DFT results

We ran DFT (PBEsol) on interfacial Cr in the Rh(111)/SiO2(0001) coincidence interface (crystalline SiO2, α-quartz structure, O-terminated) (Γ = 1/0.81 atoms/nm², 13:4 interface supercell, twisted by 13.9°, SiO2 lattice strained -1.5% and -1.5%) (remark: the same calculation in r2SCAN missed its lab check; an idealized interface, with no sites tried inside the SiO2; the fracture surfaces are metastable; the bare oxygen-rich face may have a lower form) and found that its Rice-Wang change in work of separation per solute atom, solute on the Rh fracture surface (negative if embrittling) is 1.67 eV.

We ran PBEsol ΔSCF on r2SCAN+rVV10 geometries on a Sb atom (in C2H5OSb; bonded to O, and to O of the surface) of the adsorbed product of the step O-Sb(OEt)2* + H → O-Sb(OEt)* + EtOH (earlier: Sb(OEt)3 binds at O-H and loses OEt as EtOH) on α-cristobalite SiO2(101) surface with 4.9 single silanol groups per nm² (coverage 0.61 × 10¹⁴ cm⁻²) (remark: its lab check passed, but had no case like this; its calibration, in a metal, may not carry over; the product may have lower forms; less sure, as electrons probably drifted into a level that the hole pulls down; about the mean of a spin-split line) and found that its Sb 3d5/2 BE (vs. E_vac of the adsorbate-free surface, one-point calibration to experiment) is 535.55 eV.